formula & space group & system & theory & remark & result \\
\hline
Ni2AuSn2 & P3m1, No. 156 & (11-20) facet, film thickness 8.5 Å & HSE06 hybrid DFT & - & D(E) averaged from about 0.2 eV below to about 0.2 eV above E_F 0.427 states/eV per atom \\
La3V2N6 & I4/mmm, No. 139 & (101) facet, film thickness 11.4 Å & r2SCAN meta-GGA & - & workfunction 2.98 eV \\
Ta3MnGa2C2 & P3m1, No. 156 & - & DFT (PBEsol) & - & D(E) averaged from about 0.4 eV below to about 0.4 eV above E_F 0.467 states/eV per atom; degree of spin polarisation around E_F -4.32 %; maximum local spin moment 1.082 μB \\
Sc2CoNiGa10 & P4/mmm, No. 123 & Sc(Ga)^{0} (next to 2 Co, 7 Ga and 2 Sc), 28-atom supercell, elemental reference states & r²SCAN+SOC & - & ΔE_f -0.03 eV \\
Sc4Rh3Cu & P4/mmm & - & DFT (PBEsol) & - & c33 199.3 GPa; c44 58.00 GPa; Poisson's ratio (Voigt–Reuss–Hill average) 0.313; v_L (polycrystal) 5.474 km/s; isotropic aggregate V_S 2.856 km/s; Θ_D (elastic) 375.2 K \\
RbAgInCl6 & C2, No. 5 & (100) facet, film thickness 3.5 Å & r²SCAN+D3(BJ)-ATM & - & specific surface energy 0.20 J/m2 \\
ordered AlP0.5As0.25Sb0.25 & I-4, No. 82 & As(Sb)^{0}, 40-atom supercell, elemental reference states & PET-OMat-S+D3(BJ) (machine-learned potential) & - & ΔE_f -0.81 eV \\
Sc7CoCl12 & R-3, No. 148 & Cl(i)^{0}, 40-atom supercell, elemental reference states & r2SCAN meta-GGA & - & ΔE_f -1.15 eV \\
Ti6C5F & C2/m, No. 12 & V(C)^{0} (site 3 of 3), 36-atom supercell, elemental reference states & HSE06 hybrid DFT & doubtful: it includes the strain energy of another functional's geometry & ΔE_f 1.96 eV \\
CoFePd3Ni3 & P4mm, No. 99 & - & DFT (PBEsol) & - & mean atomic volume 12.2 A^3/atom \\
ScAu5 & C2/m, No. 12 & (010) facet, film thickness 6.1 Å & MS1 & - & workfunction 4.57 eV \\
Ag6SnSb & P4/mmm & neutral Sb vacancy, 32-atom cell, from the pure elements & AM05 & doubtful: it includes the strain energy of another functional's geometry & ΔE_f 1.44 eV \\